Sr3HoRhO6 (space group R-3c) was studied in hybrid DFT (HSE06) (remark: 4f levels left out), where its calculated smallest direct band-gap energy E_g,dir equals 4.16 eV.
NaCu(IO3)3 (space group P-1) was studied in hybrid DFT (HSE06), where its calculated smallest direct band-gap energy E_g,dir equals 3.88 eV and its calculated E_g^SOC equals 3.65 eV.
MgZn2IrO6 (space group R3) was studied in hybrid DFT (HSE06), where its calculated smallest direct band-gap energy E_g,dir equals 1.65 eV.
Within hybrid DFT (HSE06), Ca3UP4 (space group P2/c) is found to have a calculated smallest direct band-gap energy E_g,dir of 1.62 eV, a calculated E_g^SOC of 1.14 eV and a calculated smallest same-k valence-to-conduction gap with SOC of 1.14 eV.
Within r2SCAN+rVV10, KBaNbSe4 (space group P2_1/m) is found to have a calculated smallest direct band-gap energy E_g,dir of 1.97 eV.
Within DFT (r2SCAN), Rb2GdGaSi4O12 (space group C2/c) is found to have a calculated smallest direct band-gap energy E_g,dir of 4.81 eV.
CsAgH2 (space group I-42d) was studied in hybrid DFT (HSE06), where its calculated smallest direct band-gap energy E_g,dir equals 3.54 eV and its calculated E_g^SOC equals 3.53 eV.
Within hybrid DFT (HSE06), Bi6Ti3MoO18 (space group P1) is found to have a calculated smallest direct band-gap energy E_g,dir of 3.34 eV, a calculated E_g^SOC of 3.21 eV and a calculated smallest same-k valence-to-conduction gap with SOC of 3.29 eV.